| formula | symmetry | case | lab value | method | remark | result |
|---|---|---|---|---|---|---|
| YHfAs | P4/nmm, tetragonal | - | - | r²SCAN | - | density 8.622 g/cm³; mean distance to the nearest neighbour 2.922 Å; lattice constant a 4.097 Å; lattice constant c 7.857 Å; mean distance from the Hf site to its 8 nearest neighbours 2.892 Å |
| ZrMo3S6Te2 | P3m1, trigonal | - | - | GGA-PBEsol | - | magnetic moment 0.00 μB/atom |
| SrRuTeO6 | P312, trigonal | -2.4% strain applied along the [0001] axis | - | HSE | - | largest spin moment on one atom 1.338 μB; energy relative to the unstrained cell 2.427 meV/atom; uniaxial stress, positive in tension -2.292 GPa |
| CsLi3Cl4 | Cmmm | - | - | r²SCAN | - | computed band gap 5.10 eV |
| Hf2TeSeS8 | P-1 | - | - | optB88-vdW | - | volume 22.9 Å³/atom |
| RuPtP | F-43m, cubic | - | - | r²SCAN | - | bulk modulus 255 GPa |
| AsF4 | P1, triclinic | at a pressure of 4.5 GPa | - | MACE-MPA-0+D3(BJ) (machine-learned potential) | without LO-TO splitting | highest zone-center phonon 725 cm-1 |
| InGa6P5As2 | R3m | - | - | GGA-PBEsol | - | shear modulus (Hill average) 45.45 GPa; Young's modulus (Hill average) 113.8 GPa; elastic constant C11 143.6 GPa; elastic constant C12 45.00 GPa; elastic constant C13 37.71 GPa |
| In2Ga3P4Sb | R3m, rhombohedral | - | - | GGA-PBEsol | - | shear modulus (Hill average) 35.70 GPa; Young's modulus (Hill average) 91.05 GPa; elastic constant C11 118.3 GPa; elastic constant C12 45.49 GPa; elastic constant C13 35.99 GPa; elastic constant C33 136.0 GPa |
| Rb2NaMgF6 | Fm-3m, cubic | - | - | r²SCAN | - | volume 15.1 Å³/atom |
| Sc2S | P63mc, hexagonal | - | - | optB88-vdW | doubtful: it includes the strain energy of another functional's geometry | formation energy -1.42 eV/atom |
| Ta2Co3Cu | R-3m, rhombohedral | - | - | GGA-PBEsol | - | lowest optical phonon at the zone centre (negative if imaginary) -83.51 cm⁻¹ |
| InB3P3As | P3m1, trigonal | - | - | r2SCAN+rVV10 | doubtful: it includes the strain energy of another functional's geometry | formation energy -0.07 eV/atom |
| Ge4S7O | P1, triclinic | - | - | MACE-MPA-0 (machine-learned potential) | - | lowest optical phonon at the zone centre (negative if imaginary) 42.62 cm⁻¹ |
| iron trialuminide | P42/mnm, tetragonal | - | - | r²SCAN | without LO-TO splitting | highest zone-center phonon 446 cm-1 |
| WVMo2S8 | P-6m2, hexagonal | fixed WHfMo2S8 cell | - | r2SCAN+D3(BJ) | - | lowest optical phonon at the zone centre (negative if imaginary) 18.21 cm⁻¹ |
| GaP | P63/mmc | - | GaP (F-43m): formation enthalpy = -0.52 eV/atom (298 K) | rSCAN | - | formation energy -0.01 eV/atom |
| InTaO4 | Cmmm | - | - | r²SCAN | - | elastic Debye temperature 469.8 K |
| La2Au3Ag | Pmm2, orthorhombic | - | - | EV93 | - | density of states within about 0.2 eV of the Fermi level 0.804 states/eV per atom |
| CaMgPt2Al | I-4m2, tetragonal | - | - | DFT-LDA | doubtful: it includes the strain energy of another functional's geometry | formation energy -0.87 eV/atom |
| Cs3Au2I | Immm, orthorhombic | -2% strain applied along the [001] axis | - | HSE | - | longest distance from Cs to its first shell of neighbours 3.859 Å; mean transverse strain 0.654 % |
| MgAgF4 | P21/c | - | - | DFT-LDA | - | volume 11.3 Å³/atom |
| NbIrPb | F-43m, cubic | - | - | r2SCANh | - | computed smallest direct gap 1.997 eV |
| CsN3 | R-3m | - | CsN3 (I4/mcm): highest zone-centre phonon = 2022 cm⁻¹ (azide antisymmetric stretch (nu3), infrared active) | GGA-PBEsol | without LO-TO splitting | highest zone-center phonon 2168 cm-1 |